crystal, case, theory, remark, result
a shorted capacitor of polar (Pca21) Hf0.5Zr0.5O2 (001) between Si-ended CoSi2(001) electrodes, "8 cation planes thick, ordered alloy, fluorite-type CoSi2 strained to fit the film, abrupt single-domain model, polarization counted from cubic fluorite, with 1/2 O added for each outermost cation at its top interface, polarized away from the top interface", HSE06 band edges on the r2SCAN+rVV10 line-up, this method missed its lab check; the electrode is strained by up to 5.1%, electron barrier (interface that the polarization points away from) 2.99 eV; electron barrier (interface that the polarization points toward) 2.12 eV; hole barrier (interface that the polarization points away from) 2.75 eV; hole barrier (interface that the polarization points toward) 3.62 eV
(0001)-oriented wurtzite Al0.67Sc0.33N between short-circuited titanium-terminated TiN(111) electrodes, "8 cation planes thick, ordered alloy with zigzag chains of the rarer cation, rock-salt TiN strained to fit the film, abrupt single-domain model, with 1/3 N removed and 1/3 O added for each outermost cation at its top interface, polarized toward the top interface", HSE06 band edges on the r2SCAN+rVV10 line-up, this method missed its lab check; the electrode is strained by up to 5.6%, electron barrier (interface that the polarization points away from) 0.97 eV; electron barrier (interface that the polarization points toward) 1.13 eV; hole barrier (interface that the polarization points away from) 3.25 eV; hole barrier (interface that the polarization points toward) 3.09 eV
ferroelectric Pca2_1 Hf0.5Zr0.5O2(001) film sandwiched between Ti-terminated TiN(111) electrodes under short-circuit conditions, "8 cation planes thick, ordered alloy, rock-salt TiN strained to fit the film, abrupt single-domain model, polarization counted from cubic fluorite, with V in place of all the outermost cations and 1/2 O added for each outermost cation at its top interface, polarized away from the top interface", r2SCAN+rVV10, the same calculation in HSE06 missed its lab check; some inner layers became distorted; sensitive to spin, electron barrier (interface that the polarization points away from) 2.20 eV; electron barrier (interface that the polarization points toward) 0.56 eV; hole barrier (interface that the polarization points away from) 2.42 eV; hole barrier (interface that the polarization points toward) 4.05 eV
shorted FeCAP made of (001)-oriented Pca21 HfO2 and W(110) electrodes, "8 cation planes thick, bcc W strained to fit the film, abrupt single-domain model, polarization counted from cubic fluorite, with 1 O added for each outermost cation at its top interface, polarized away from the top interface", TASK on r2SCAN+rVV10 geometries, the same calculation in HSE06 missed its lab check, electron barrier (interface that the polarization points away from) 2.72 eV; electron barrier (interface that the polarization points toward) 2.83 eV; hole barrier (interface that the polarization points away from) 3.13 eV; hole barrier (interface that the polarization points toward) 3.01 eV
shorted MIM capacitor with a wurtzite Al0.67Sc0.33N(0001) dielectric and Mo(110) electrodes, "8 cation planes thick, ordered alloy with zigzag chains of the rarer cation, bcc Mo strained to fit the film, single domain, with 1/3 F added for each outermost cation at its top interface, polarized away from the top interface", HSE06 band edges on the r2SCAN+rVV10 line-up, this method missed its lab check; an interface reacted, electron barrier (interface that the polarization points away from) 1.43 eV; electron barrier (interface that the polarization points toward) 1.73 eV; hole barrier (interface that the polarization points away from) 2.74 eV; hole barrier (interface that the polarization points toward) 2.44 eV
shorted FeCAP made of (001)-oriented Pca21 ZrO2 and Mo(110) electrodes, "8 cation planes thick, bcc Mo strained to fit the film, abrupt single-domain model, polarization counted from cubic fluorite, with 1 O removed for each outermost cation at its top interface, polarized toward the top interface", PBEsol on r2SCAN+rVV10 geometries, the same calculation in HSE06 missed its lab check, electron barrier (interface that the polarization points away from) 1.08 eV; electron barrier (interface that the polarization points toward) 0.35 eV; hole barrier (interface that the polarization points away from) 2.77 eV; hole barrier (interface that the polarization points toward) 3.50 eV
a shorted capacitor of tetragonal (P4mm) KNbO3 (001) between Co-ended CoAl(001) electrodes, "16 cation planes thick, ending in NbO2 below and KO above, CsCl-type CoAl strained to fit the film, abrupt single-domain model, polarized toward the top interface", RPBE on r2SCAN+rVV10 geometries, "the same calculation in HSE06 missed its lab check; carriers spilled into the film in r2SCAN+rVV10, so barriers and fields reflect a pinned band edge, not the interface", electron barrier (interface that the polarization points away from) 0.32 eV; electron barrier (interface that the polarization points toward) -0.22 eV; hole barrier (interface that the polarization points away from) 1.32 eV; hole barrier (interface that the polarization points toward) 1.86 eV
a shorted capacitor of tetragonal (P4mm) PbZr0.5Ti0.5O3 (001) between TiC(001) electrodes, "17 cation planes thick, ending in PbO, ordered alloy, rock-salt TiC strained to fit the film, abrupt single-domain model", PBEsol with a finer k-mesh on r2SCAN+rVV10 geometries, "the same calculation in HSE06 missed its lab check; the electrode is strained by up to 7.7%; a band edge is near the Fermi level in r2SCAN+rVV10, so carriers may spill into the film", electron barrier (interface that the polarization points away from) 1.34 eV; electron barrier (interface that the polarization points toward) 0.02 eV; hole barrier (interface that the polarization points away from) 1.08 eV; hole barrier (interface that the polarization points toward) 2.40 eV
shorted FeCAP made of (111)-oriented Pca21 Hf0.5Zr0.5O2 and Ru(0001) electrodes, "6 cation planes thick, ordered alloy, hcp Ru strained to fit the film, abrupt single-domain model, polarization counted from cubic fluorite, with Mo in place of the metal of the electrode's first plane at its top interface, polarized toward the top interface", PBEsol on r2SCAN+rVV10 geometries, the same calculation in HSE06 missed its lab check, electron barrier (interface that the polarization points away from) 1.51 eV; electron barrier (interface that the polarization points toward) 1.10 eV; hole barrier (interface that the polarization points away from) 2.51 eV; hole barrier (interface that the polarization points toward) 2.92 eV
"SrMoO3(001)/BaTiO3(001)/SrRuO3(001) stack, listed top to bottom, with both electrodes SrO-terminated and tetragonal P4mm BaTiO3, short-circuited", "17 cation planes thick, ending in TiO2, cubic perovskite SrRuO3 and cubic perovskite SrMoO3 strained to fit the film, abrupt single-domain model, polarized away from the top interface, reached by spontaneous reversal from the opposite polarity", HSE06 band edges on the r2SCAN+rVV10 line-up, "this method missed its lab check; sensitive to the k-mesh; sensitive to spin; a band edge is near the Fermi level in r2SCAN+rVV10, so carriers may spill into the film", electron barrier (interface that the polarization points away from) 0.76 eV; electron barrier (interface that the polarization points toward) 0.58 eV; hole barrier (interface that the polarization points away from) 2.57 eV; hole barrier (interface that the polarization points toward) 2.75 eV
a shorted capacitor of polar (Pca21) Hf0.5Zr0.5O2 (111) between Pt(111) electrodes, "6 cation planes thick, ordered alloy, fcc Pt strained to fit the film, abrupt single-domain model, polarization counted from cubic fluorite, with 1 O removed for each outermost cation at its top interface, polarized toward the top interface", HSE06 band edges on the r2SCAN+rVV10 line-up, this method missed its lab check; an electrode reconstructed; the film became polar in the plane at an interface, electron barrier (interface that the polarization points away from) 2.60 eV; electron barrier (interface that the polarization points toward) 1.62 eV; hole barrier (interface that the polarization points away from) 3.10 eV; hole barrier (interface that the polarization points toward) 4.08 eV
shorted FeCAP made of (001)-oriented Pca21 Hf0.5Zr0.5O2 and W(110) electrodes, "8 cation planes thick, ordered alloy, bcc W strained to fit the film, abrupt single-domain model, polarization counted from cubic fluorite, with Ru in place of the metal of the electrode's first plane at its top interface, polarized away from the top interface", spin-polarized r2SCAN+rVV10 on geometries relaxed without spin, the same calculation in HSE06 missed its lab check, electron barrier (interface that the polarization points away from) 1.94 eV; electron barrier (interface that the polarization points toward) 2.04 eV; hole barrier (interface that the polarization points away from) 2.66 eV; hole barrier (interface that the polarization points toward) 2.56 eV
Pca2_1 Hf0.5Zr0.5O2(001) ferroelectric capacitor with NbN(110) top and bottom electrodes in short circuit, "8 cation planes thick, ordered alloy, rock-salt NbN strained to fit the film, abrupt single-domain model, polarization counted from cubic fluorite", r2SCAN+rVV10, the same calculation in HSE06 missed its lab check, electron barrier (interface that the polarization points toward) 0.36 eV
a shorted capacitor of polar (Pca21) ZrO2 (001) between Ti-ended TiN(111) electrodes, "8 cation planes thick, rock-salt TiN strained to fit the film, abrupt single-domain model, polarization counted from cubic fluorite, with 1 O removed for each outermost cation at its top interface, polarized away from the top interface", spin-polarized r2SCAN+rVV10 on geometries relaxed without spin, "the same calculation in HSE06 missed its lab check; a band edge is near the Fermi level in r2SCAN+rVV10, so carriers may spill into the film; electrons in the film probably pin an interface's barrier", electron barrier (interface that the polarization points away from) 1.09 eV; electron barrier (interface that the polarization points toward) 0.27 eV; hole barrier (interface that the polarization points away from) 3.35 eV; hole barrier (interface that the polarization points toward) 4.16 eV
Pca2_1 Hf0.5Zr0.5O2(111) ferroelectric capacitor with Rh(111) electrodes under short-circuit boundary conditions, "6 cation planes thick, ordered alloy, fcc Rh strained to fit the film, abrupt single-domain model, polarization counted from cubic fluorite, with 1/2 O added for each outermost cation at its top interface, polarized away from the top interface", PBEsol with a finer k-mesh on r2SCAN+rVV10 geometries, the same calculation in HSE06 missed its lab check, electron barrier (interface that the polarization points away from) 2.30 eV; electron barrier (interface that the polarization points toward) 1.94 eV; hole barrier (interface that the polarization points away from) 1.70 eV; hole barrier (interface that the polarization points toward) 2.06 eV
shorted MIM capacitor with a wurtzite Zn0.67Mg0.33O(0001) dielectric and Cu(111) electrodes, "8 cation planes thick, ordered alloy with zigzag chains of the rarer cation, fcc Cu strained to fit the film, abrupt single-domain model", HSE06 band edges on the r2SCAN+rVV10 line-up, "this method missed its lab check; a band edge is near the Fermi level in r2SCAN+rVV10, so carriers may spill into the film", electron barrier (interface that the polarization points away from) 0.60 eV; electron barrier (interface that the polarization points toward) 0.91 eV; hole barrier (interface that the polarization points away from) 2.85 eV; hole barrier (interface that the polarization points toward) 2.54 eV
Pca21 HfO2(001) capacitor with LaO-terminated LaNiO3(001) electrodes under short-circuit boundary conditions, "8 cation planes thick, cubic perovskite LaNiO3 strained to fit the film, abrupt single-domain model, polarization counted from cubic fluorite", self-consistent HSE06 on r2SCAN+rVV10 geometries, the same calculation in HSE06 missed its lab check; the electrode is strained by up to 6.6%; an electrode reconstructed; a hybrid is unreliable in the metal, electron barrier (interface that the polarization points away from) 3.70 eV; electron barrier (interface that the polarization points toward) 3.02 eV; hole barrier (interface that the polarization points away from) 2.39 eV; hole barrier (interface that the polarization points toward) 3.07 eV